First-principles data

crystal  space group  functional  bulk modulus K [GPa]
Rh2Se3  Pbcn, orthorhombic  r2SCAN  134
SrSc2S4  Cmcm, orthorhombic  r2SCAN  75
Tm5Sb3  P63/mcm, hexagonal  r2SCAN+rVV10  78
TmRh2Ge2  I4/mmm, tetragonal  r2SCAN  151
EuV2Al20  Fd-3m, cubic  r2SCAN  98
Ta4W  I4/m  r2SCAN  219
FeCoPd6  P4/mmm, tetragonal  r2SCAN  182
LaNiRhGa2  P4/nmm  r2SCAN  115
Sr4In3  R-3, rhombohedral  r2SCAN  28
CsLaTe4  P4/nbm  r2SCAN+rVV10  28
MgTiZn4  Pmmm, orthorhombic  r2SCAN  88
Ti4AlC2Bi  P-6m2, hexagonal  r2SCAN  134